When the reaction Ni(acac)2* → Ni(acac)* + acac* on Al/Ni-terminated NiAl(110) precovered with 4.9 C2H5 per nm² (1.64 nm² cell, acac: acetylacetonate) is calculated with r2SCAN+rVV10//rev-vdW-DF2 (remark: the same calculation in rev-vdW-DF2 missed its lab check on clean surfaces' barriers; the layer rearranges into a higher form than its reference, and a lower one may exist; getting through the layer probably has a higher barrier; DFT didn't follow the whole path; it binds differently on the clean surface; the clean surface's value is doubtful; the top lies below the separated reactants or products), the coverage-induced shift of the transition-state energy from its clean-surface value, both relative to the gas phase is 1.07 eV.